First-principles data

* Pt3Cu7 [P-1], neutral Pt vacancy (next to 10 Cu and 2 Pt), 30-atom cell, Pt-rich: MACE-MPA-0 (machine-learned potential) E_f 1.46 eV
* PbBrI [R-3m], neutral Cu interstitial, 24-atom supercell, elemental reference states: vdW-DF-C09 (remark: doubtful: it includes the strain energy of another functional's geometry) E_f 2.25 eV